DFT results

crystal & space group & system & functional & result \\
\hline
W6Ir5Pt & Pmm2 & - & PBEsol & density of states within about 0.4 eV of the Fermi level 0.564 states/eV per atom \\
TaW3S8 & Pmm2 & -1% equibiaxial strain in (010) & r²SCAN+D3(BJ) & density of states within about 0.4 eV of the Fermi level 0.237 states/eV per atom; energy relative to the unstrained cell 3.568 meV/atom; mean in-plane stress, positive in tension -3.088 GPa \\